DFT results

OH-covered β-Ga2O3(010) (terminal hydroxyl density 5.8 nm⁻², bridging hydroxyl density 5.8 nm⁻²), surface O atom (bonded to H and Ga, and to Ti of the adsorbate; accepting an H bond from O, donating an H bond to O; 0.6 Å below the adsorbate-free surface's top heavy atom) beside the adsorbed product of the step O-H* + Ti(NMe2)4 → O-Ti(NMe2)3* + HNMe2, θ = 0.73 nm⁻² / r²SCAN on r²SCAN+rVV10 geometries (remark: the product may have lower forms) / ground-state QTAIM charge of O: -1.30 e / O Bader charge (core-hole state, incl. hole charge): -1.02 e
C(100)-(2×1):H diamond with one H per dimer C, etch step (*C)2(*CH)CH + HCl(g) → (*C)(*CH)CHCl + *CH (HCl breaking the C-C back bond), periodic slab with a lateral area of 1.01 nm² / transition-state theory on rev-vdW-DF2//r²SCAN+rVV10 (remark: r2SCAN+rVV10 missed its lab check on barriers) / base-10 logarithm of the reaction rate in s⁻¹ per unoccupied site, starting from the gaseous reactant at 1 Torr and 25 °C: -61.8 / base-10 logarithm of the reaction rate in s⁻¹ per unoccupied site, starting from the gaseous reactant at 1 Torr and 250 °C: -34.2 / base-10 logarithm of the reaction rate in s⁻¹ per unoccupied site, starting from the gaseous reactant at 1 Torr and 600 °C: -19.5 / log10 of the rate constant in s⁻¹ for reaction from the adsorbed state at 25 °C: -55.4
amorphous indium zinc oxide with an atomic In:Zn ratio of 1:5, O atom (bonded to 2 In and 2 Zn; 3.26 Å from the defect) at interstitial H (charge -1; as a hydroxyl; nearest metals Zn at 2.4 Å, Zn at 2.6 Å, Zn at 2.7 Å, Zn at 2.9 Å and Zn at 3.0 Å) / HSE06 on r²SCAN geometries (remark: such values missed their lab check; a learned potential made the glass; it may ionize in a larger cell; metals trap two of the electrons, and in HSE06 such forms are almost never as stable as charge +1) / C_Q(¹⁷O): 2.57 MHz
clean Mo(110) single-crystal surface, ordered monolayer of the phosphonic acid C6H2F5O3P (R-PO(OH)2 → RPO3H* + ½ H2, R = pentafluorophenyl), surface density 3.58 molecules per nm², 2 in each cell / rev-vdW-DF2 (remark: this kind of calculation missed its lab check; such changes were mostly too negative) / Φ_coated − Φ_uncoated: -0.80 eV